First-principles data

Compound & Space group & Case & Method & Remark & Result \\
\hline
Cu2ZnGeTe4 & Ama2 & - & HSE06 & doubtful: it includes the strain energy of another functional's geometry & formation enthalpy -0.30 eV atom⁻¹ \\
Ca$_2$Sr$_2$SiGe & P-4m2 & - & vdW-DF-C09 & - & K$_0$ 35 GPa \\
Pd$_5$AuSn$_3$ & P6$_3$/mcm & - & LDA & - & computed band gap 0.00 eV \\
Ga2TeSe & P-6m2 & P-6m2 order with 0% unlike pairs & r2SCAN+D3(BJ) & - & total energy with respect to the P-6m2 configuration with 33% unlike-atom pairs 0.392 meV/atom \\
Ni$_2$AgIn$_4$ & R-3m & - & r²SCAN & - & K$_0$ 81 GPa \\
SrCa$_2$CuSi$_2$O$_8$ & P-3m1 & - & revTPSS & - & total magnetic moment per atom 0.07 μ_B/atom \\
MgTaNi$_2$ & P4/mmm & - & r²SCAN & - & unit-cell edge length a 3.083 angstrom; lattice constant c 6.230 angstrom; mass density 9.048 g/cc; average nearest-neighbour interatomic distance 2.617 angstrom \\
Ni2Cu3 & P-3m1 & - & r²SCAN & - & density of states within about 0.2 eV of the Fermi energy 1.068 states/eV per atom \\
Ag$_8$Fe & I4/mmm & - & PBEsol & not the ground state & mass density 10.45 g/cc; average nearest-neighbour interatomic distance 2.806 angstrom; unit-cell edge length a 8.554 angstrom; lattice constant c 3.990 angstrom; average Fe-site bond length (12 nearest neighbors) 2.812 angstrom \\
Cd$_4$Cu$_2$S$_5$O & C2/m & at 2.5 GPa & PBEsol & - & longest S bond length in the first coordination shell 2.269 angstrom; volumetric strain -3.098 % \\
Ca$_2$MnO$_3$ & Immm & +3.6% uniaxial strain along [010] & r²SCAN & - & unit-cell edge length a 3.274 angstrom; b-axis length 4.888 angstrom; lattice constant c 9.801 angstrom; mass density 3.877 g/cc; average nearest-neighbour interatomic distance 2.274 angstrom; shortest O–neighbor distance in the first coordination shell 2.243 angstrom \\
Li$_{12}$As$_2$BiP & Imm2 & -1.2% uniaxial strain along [010] & r²SCAN & - & computed band gap 0.70 eV \\